DFT (r2SCAN) gives a W_Ti center in Cu3Au-type Ir3Ti (1 out of 8) a DOS within ~0.4 eV of E_F of 0.621 states/eV per atom. DFT (r2SCAN) gives MnFePt2Ni12 in P4/mmm a DOS within ~0.4 eV of E_F of 0.943 states/eV per atom, a spin polarization near E_F of -65.48 % and a maximum local spin moment of 3.717 μB.